{"compound": "zirconium(IV) silicate (ZrSiO4)", "space_group": "Cm", "method": "DFT-r2SCAN", "⟨d_NN⟩ (Zr site, 4-fold coordination) [Å]": 1.949}